Crystal & Space group & System & Theory & Remark & net spin moment [μB/atom] \\
\hline
CoFeB₂ & Pmn2₁ & +3% (001) biaxial strain, out-of-plane dimension fixed & DFT (PBE) & - & 0.29 \\
FeLiS₂O₈ & C2/m & (100) plane strained biaxially by -0.75% & PBE+U & - & 0.42 \\
NiCo2B & Pnma & +2.25% biaxial strain in the (001) plane & DFT (PBEsol) & - & 0.62 \\
manganese(II) sulfide & P6₃/mmc & - & DFT (PBEsol) & not the ground state & 1.00 \\
MoK₂Cl₃Br₃ & R3m & uniaxial strain ∥ [0001]: -1.5% & DFT (PBE) & - & 0.22 \\
Ni₃Pd₃FeTi & P4̄m2 & at the lattice parameters of MnFePd₃Ni₃ & DFT (PBEsol) & - & 0.62 \\
CoFeB & Amm2 & - & WC & - & 0.94 \\
Co2Ag & I4/mcm & on the lattice of Co2Cu & DFT (PBEsol) & - & 1.06 \\
Ni₂CoFe₃ & P4/mmm & (001) plane strained biaxially by +2% & DFT (PBEsol) & - & 1.80 \\
Mn3PO4F3 & R3 & - & PBE+U & - & 0.00 \\
Mn₂SrCs₂F₈ & R3̄m & - & r2SCAN meta-GGA & - & 0.77 \\
CoAgCu2 & C2/m & +1% biaxial strain in the (001) plane & DFT (PBEsol) & - & 0.39 \\